When a layer of atomic F on the Al/Co-terminated CoAl(110) surface (4.4 F atoms/nm²) is calculated with rev-vdW-DF2 (remark: this method missed its lab check on pure metals), the mean adsorption energy per adsorbed F atom with respect to gaseous HF minus 0.5 H<sub>2</sub>, negative = exothermic is -1.12 eV.
We ran r2SCAN+rVV10 on rescaled rev-vdW-DF2 geometries on a layer of F atoms adsorbed on the Rh(100) surface (10.4 F/nm²) (remark: the same calculation in rev-vdW-DF2 missed its lab check on pure metals) and found that its mean adsorption energy per adsorbed F atom with respect to gaseous HF minus 0.5 H<sub>2</sub>, negative = exothermic is -0.19 eV.